DFT results

| Formula | Symmetry | Case | Functional | Remark | Result |
|---|---|---|---|---|---|
| Mg2CuAlS4 | I-42m | - | GGA-PBEsol | - | elastic constant C13 61.63 GPa; elastic constant C33 95.81 GPa; elastic constant C44 30.35 GPa; Poisson's ratio (Hill average) 0.351; longitudinal speed of sound in a polycrystal 6.123 km/s; transverse speed of sound in a polycrystal 2.934 km/s |
| MgTe | Fm-3m | under uniaxial strain of +0.5% in the [001] direction | r²SCAN | - | median energy of the optical transitions 4.882 eV |
| MgSc2Rh | P4/mmm | lattice parameters set to MgSc2Co values | r²SCAN | doubtful | mean Fermi velocity 3.041 10⁵ m/s |
| Pb2SeTe | R-3m | - | r²SCAN | - | volume 32.1 Å³ per atom |